Calculated properties

Compound & Space group & Method & Result \\
\hline
orthorhombic Mn$_2$WB$_4$ & No. 71 & r2SCAN & tungsten electric field gradient (V$_{zz}$) 9.64 ×10²¹ V/m²; electric field gradient asymmetry η at the tungsten nucleus 0.14; manganese electric field gradient (V$_{zz}$) -1.65 ×10²¹ V/m²; electric field gradient asymmetry η at the manganese nucleus 0.28; magnitude of the Mn quadrupole coupling constant 13.2 MHz; highest nuclear quadrupole resonance frequency of manganese 3.89 MHz \\
orthorhombic Ni$_{10}$MgY & No. 47 & r2SCAN & yttrium electric field gradient (V$_{zz}$) 6.35 ×10²¹ V/m²; electric field gradient asymmetry η at the yttrium nucleus 0.12; magnesium electric field gradient (V$_{zz}$) 1.75 ×10²¹ V/m²; electric field gradient asymmetry η at the magnesium nucleus 0.06; magnitude of the Mg quadrupole coupling constant 8.42 MHz; highest nuclear quadrupole resonance frequency of magnesium 2.52 MHz \\